Calculated properties

With r2SCAN+D3(BJ), we obtain for BaMgB₂O₅ (#5) (remark: doubtful) a hole mass (harmonic mean over directions) of 2.923 m_e. With DFT-r2SCAN, we obtain for LaCu₂BiO₂Se₂ (#99) (remark: doubtful) a hole mass (harmonic mean over directions) of 1.020 m_e. Calculations on Na₂SrSnBr₆ (#146) with r2SCAN+SOC (remark: doubtful) yield a hole mass (harmonic mean over directions) of 4.685 m_e. Calculations on SrCa5Te6 (C2/m) with v2-sregTM yield a hole mass (harmonic mean over directions) of 0.360 m_e. With MS2, we obtain for K₂MgZnAs₂ (#115) (remark: doubtful) a hole mass (harmonic mean over directions) of 0.509 m_e. With DFT-r2SCAN, we obtain for Sc₂SSe₂ (#71) a hole mass (harmonic mean over directions) of 0.332 m_e, a shear modulus (Hill average) of 37.51 GPa, a Young's modulus (Hill average) of 92.09 GPa, a Poisson's ratio (Hill average) of 0.227 and a longitudinal speed of sound in a polycrystal of 5.160 km/s. Calculations on ZrPtO₄ (#109) with mBJ yield a hole mass (harmonic mean over directions) of 2.073 m_e. With DFT-r2SCAN, we obtain for AgNa2YCl6 (R3) (remark: doubtful) a hole mass (harmonic mean over directions) of 4.124 m_e. Calculations on SrLa₂ZrO₆ (#146) with DFT-PBEsol yield a hole mass (harmonic mean over directions) of 2.086 m_e, a shear modulus (Hill average) of 47.33 GPa, a Young's modulus (Hill average) of 124.2 GPa, an elastic constant C11 of 222.8 GPa and an elastic constant C12 of 121.0 GPa. With SOGGA11, we obtain for Ca₆STeSe₄ (#12) a hole mass (harmonic mean over directions) of 0.411 m_e. Calculations on Ag₂SiS₃ (#9) with MS0 (remark: doubtful) yield a hole mass (harmonic mean over directions) of 1.647 m_e. With DFT-PBEsol, we obtain for CsRb3Br3I (Amm2) (remark: doubtful) a hole mass (harmonic mean over directions) of 1.617 m_e. With rVV10, we obtain for MgSnGe₂O₆ (#146) a hole mass (harmonic mean over directions) of 0.637 m_e, a shear modulus (Hill average) of 41.88 GPa, a Young's modulus (Hill average) of 103.1 GPa, an elastic constant C11 of 233.7 GPa and an elastic constant C12 of 77.48 GPa. Calculations on BiSbOS₂ (#129) with rVV10 yield a hole mass (harmonic mean over directions) of 0.077 m_e. With r2SCAN+D3(BJ)-ATM, we obtain for KLaS₂ (#194) a hole mass (harmonic mean over directions) of 1.533 m_e. Calculations on KGeSb (#160) with DFT-PBEsol yield a hole mass (harmonic mean over directions) of 0.249 m_e, a shear modulus (Hill average) of 18.39 GPa, a Young's modulus (Hill average) of 45.30 GPa, an elastic constant C11 of 61.41 GPa and an elastic constant C12 of 16.40 GPa. Calculations on CsRbLi2Sn2S4 (Cm) with DFT-r2SCAN yield a hole mass (harmonic mean over directions) of 1.398 m_e, a shear modulus (Hill average) of 8.44 GPa, a Young's modulus (Hill average) of 21.55 GPa, a Poisson's ratio (Hill average) of 0.278 and a longitudinal speed of sound in a polycrystal of 2.801 km/s. With DFT-r2SCAN, we obtain for MgPtO3 (R3c) a hole mass (harmonic mean over directions) of 1.707 m_e. Calculations on Sr2ZnO3 (Imm2) with DFT-PBEsol (remark: doubtful) yield a hole mass (harmonic mean over directions) of 2.590 m_e. Calculations on InScAl₂Sb₄ (#82) with DFT-r2SCAN yield a hole mass (harmonic mean over directions) of 0.482 m_e. With DFT-HSE06, we obtain for RaAl2H6 (R3m) (remark: doubtful) a hole mass (harmonic mean over directions) of 1.269 m_e. Calculations on K₂Ca₂BiAs (#99) with DFT-r2SCAN (remark: doubtful) yield a hole mass (harmonic mean over directions) of 1.861 m_e. With DFT-r2SCAN, we obtain for NaLiSrSiO₄ (#82) a hole mass (harmonic mean over directions) of 5.450 m_e, a highest zone-centre vibration of the computed cell of 876.4 cm⁻¹ and an energy of mixing from Li2SrSiO4 and Na2SrSiO4 in the I-42m structure of -14.32 meV/atom. With DFT-HSE06, we obtain for LuGe₂NbO₈ (#82) (remark: doubtful) a hole mass (harmonic mean over directions) of 1.478 m_e.